DFT results

When wurtzite-type AlN with calcium substituted on 16.7% and zirconium on 16.7% of the cation sites ((0001)-oriented film at -2% biaxial strain, single Al₃₂Ca₈Zr₈N₄₈ special quasirandom structure) is calculated with DFT (LDA) (remark: not checked against measurements), the ε⊥^S (static, E ⊥ c) is 10.69 and the static dielectric constant parallel to c at constant strain, ε∥^S is 12.77.
When w-Al₀.₆₇Sc₀.₃₃N:B with B at 16.7% of cation sites ((0001)-oriented film at +1% biaxial strain, single Al₂₄Sc₁₆B₈N₄₈ special quasirandom structure) is calculated with DFT-PBEsol (remark: not checked against measurements), the ε⊥^S (static, E ⊥ c) is 11.86 and the static dielectric constant parallel to c at constant strain, ε∥^S is 19.28.
We ran r2SCAN+rVV10 on w-GaN:Y with Y at 33.3% of cation sites ((0001)-oriented film at +2% biaxial strain, single Ga₃₂Y₁₆N₄₈ special quasirandom structure) (remark: not checked against measurements) and found that its ε⊥^S (static, E ⊥ c) is 12.20 and its static dielectric constant parallel to c at constant strain, ε∥^S is 16.42.
We ran r2SCAN+rVV10 on wurtzite-type AlN with calcium substituted on 16.7% and titanium on 16.7% of the cation sites (0 GPa, Al₃₂Ca₈Ti₈N₄₈ quasirandom supercell, single configuration) and found that its ε⊥^S (static, E ⊥ c) is 10.16 and its static dielectric constant parallel to c at constant strain, ε∥^S is 12.68.